r²SCAN with HSE06 band edges run on ordered Hf0.75Zr0.25O2 in P1, #1, Cl-for-O substitution (ClO), 1a site at (0.34, 0.64, 0.6) finished: FWHM at 300 K of the luminescence from hole capture by a centre of charge 0 = 0.58 eV
r²SCAN run on Sn2OF5 in C2/m, #12, (001) surface, outermost layer half a plane of Sn, subsurface F finished: specific surface energy = 0.30 J/m²
r²SCAN run on Cu2ZrTe2S in C2/m, (20-1) surface, ending in TeS over Zr finished: outward relaxation of surface S atoms relative to the slab center = -0.07 Å, outward relaxation of surface Te atoms relative to the slab center = 0.05 Å
r²SCAN with HSE06 band edges run on 4H-ZnS in P6_3mc, #186, S interstitial (S_i), growth conditions giving the lowest defect formation energy finished: defect formation energy of the +2 charge state for EF at the valence band edge = 1.57 eV, defect formation energy of the +1 charge state for EF at the valence band edge = 1.60 eV, defect formation energy of the 0 charge state for EF at the valence band edge = 2.26 eV, defect formation energy of the -2 charge state for EF at the valence band edge = 8.47 eV
r²SCAN with HSE06 band edges run on spinel ZnGa2O4, O interstitial (O_i) finished: number of unpaired electrons (q = +3) = 1, number of unpaired electrons (q = +2) = 0.00, number of unpaired electrons (q = +1) = 1, number of unpaired electrons (q = 0) = 0.00, number of unpaired electrons (q = -1) = 1, number of unpaired electrons (q = -2) = 0.00
r²SCAN run on Sc3CoGa5 in P-62m, #189, isolated Ir impurity (remark: it replaces Co) finished: solution enthalpy at the solid solubility limit = 0.04 eV, solute misfit volume = 6.3 Å³ per solute atom
r²SCAN run on cubic perovskite CsSrF3, (110) surface, outermost layer half a plane of F, subsurface CsSrF finished: energy of occupied surface states above the valence band maximum = 0.72 eV, lowest empty surface level below the bottom of the conduction band = 0.23 eV, mean tensile surface stress (τ11 + τ22)/2 = 0.2 N/m
HSE06 run on β-TeO2 in Pbca, (100) surface, ending in half a plane of Te over half a plane of O, half a plane of O, half a plane of O, half a plane of O, half a plane of Te and Te, from the bulk band edges finished: valence band maximum below the vacuum level = 5.88 eV
r²SCAN+rVV10 run on AgInxGa1−xSe2 (x = 0.875) in I-42d, #122, random solid solution finished: cell volume per atom = 27.2 Å³/atom
r²SCAN run on CrTi3S6 in R-3, (11-26) surface, ending in 3 S over CrTi3 finished: work function φ = 4.72 eV
r²SCAN+rVV10 with HSE06 band edges run on HgIn4As4Se in R3m, #160, N-for-Se substitution (NSe) finished: transition level ε(−/0) measured from the VBM = 0.03 eV, transition level ε(−/0) measured down from the CBM = 0.27 eV
r²SCAN+rVV10 with HSE06 band edges run on PdGeSeS2 in C2/m, #12, Sb-for-Ge substitution (SbGe), growth conditions giving the lowest defect formation energy finished: defect formation energy of the +1 charge state for EF at the valence band edge = 0.28 eV, defect formation energy of the 0 charge state for EF at the valence band edge = 1.41 eV, defect formation energy of the -1 charge state for EF at the valence band edge = 2.97 eV